Calculated properties

- Cd2Al3 (P-3m1): PET-OMAD-S (machine-learned potential) elastic constant C11 64.28 GPa, elastic constant C12 64.97 GPa, elastic constant C13 45.38 GPa, elastic constant C33 75.17 GPa, elastic constant C44 1.58 GPa
- rhombohedral copper(II) metasilicate (#148): PET-OMat-S (machine-learned potential) (remark: doubtful: the cell is unstable against strain in DFT) elastic constant C11 302.2 GPa, elastic constant C12 208.3 GPa, elastic constant C13 91.70 GPa, elastic constant C33 272.8 GPa, elastic constant C44 -104.8 GPa
- UMn2Sn2 (I4/mmm): PET-OMat-S (machine-learned potential) (remark: not the ground state; doubtful: it relaxed to a cell whose proportions differ from the given one's by over 8%) elastic constant C11 27.61 GPa, elastic constant C12 50.62 GPa, elastic constant C13 38.63 GPa, elastic constant C33 85.48 GPa, elastic constant C44 2.13 GPa
- hexagonal lead monotelluride (#194), initial structure: wurtzite: LDA elastic constant C11 49.07 GPa, elastic constant C12 53.14 GPa, elastic constant C13 6.71 GPa, elastic constant C33 104.8 GPa, elastic constant C44 8.86 GPa, energy relative to the NiAs type structure 129.7 meV/atom
- tetragonal CuGaOTe (#129): SevenNet-l3i5 (machine-learned potential) elastic constant C11 94.35 GPa, elastic constant C12 71.91 GPa, elastic constant C13 30.72 GPa, elastic constant C33 139.5 GPa, elastic constant C44 -45.01 GPa
- Mg2ScPd3 (P4/mmm): r2SCAN (remark: doubtful: the k-mesh, or the interpolation on it, may be too coarse) elastic constant C11 120.0 GPa, elastic constant C12 96.55 GPa, elastic constant C13 110.7 GPa, elastic constant C33 92.11 GPa
- tetragonal Nb₈Si (#139): PBEsol (remark: doubtful: the cell is unstable against strain in DFT) elastic constant C11 193.8 GPa, elastic constant C12 228.0 GPa, elastic constant C13 142.2 GPa, elastic constant C33 254.5 GPa, elastic constant C44 53.88 GPa
- L12 CoNi₃ (#221): HSE06 (remark: doubtful: the cell is unstable against strain in DFT) elastic constant C11 18.34 GPa, elastic constant C12 268.3 GPa, elastic constant C44 10.04 GPa
- tetragonal AuCoIn₂Pd₂ (#115): MACE-MPA-0 (machine-learned potential) elastic constant C11 117.9 GPa, elastic constant C12 103.2 GPa, elastic constant C13 70.16 GPa, elastic constant C33 167.2 GPa, elastic constant C44 -46.23 GPa
- Lu2PBi (P4/nmm): HSE06 (remark: doubtful: the cell is unstable against strain in DFT) elastic constant C11 -358.8 GPa, elastic constant C12 481.6 GPa, elastic constant C13 31.82 GPa, elastic constant C33 86.53 GPa, elastic constant C44 6.15 GPa
- cubic Ba₂CoO₆P (#225), lattice parameters set to Sr₂CoPO₆ values: MACE-MPA-0 (machine-learned potential) elastic constant C11 197.6 GPa, elastic constant C12 215.4 GPa, elastic constant C44 137.9 GPa
- rhombohedral CClN (#160): SevenNet-0+D3(BJ) (machine-learned potential) elastic constant C11 11.51 GPa, elastic constant C12 6.38 GPa, elastic constant C13 -0.37 GPa, elastic constant C33 78.08 GPa, elastic constant C44 1.07 GPa
- trigonal CdPbSeTe (#156): PET-OMAD-S (machine-learned potential) elastic constant C11 43.69 GPa, elastic constant C12 23.13 GPa, elastic constant C13 20.53 GPa, elastic constant C33 48.94 GPa, elastic constant C44 -20.12 GPa
- CoNiMn2 (P-6m2): HSE06 elastic constant C11 466.6 GPa, elastic constant C12 244.3 GPa, elastic constant C13 165.1 GPa, elastic constant C33 515.6 GPa, Poisson's ratio (Hill average) 0.316, longitudinal speed of sound in a polycrystal 6.920 km/s
- Hf (Im-3m): r2SCAN (remark: doubtful: the cell is unstable against strain in DFT) elastic constant C11 63.06 GPa, elastic constant C12 120.5 GPa, elastic constant C44 55.89 GPa
- hexagonal Ga₃Pd₂ (#194): PET-OMat-S (machine-learned potential) elastic constant C11 84.83 GPa, elastic constant C12 88.61 GPa, elastic constant C13 70.67 GPa, elastic constant C33 142.7 GPa, elastic constant C44 52.02 GPa